First-principles data

We ran r2SCAN on Ca₂Pd₂Ga (No. 15) and found that its volume is 21.3 Å³ per atom.
We ran r2SCAN on LiTiO(BO3) (P3c1) and found that its volume is 11.5 Å³ per atom.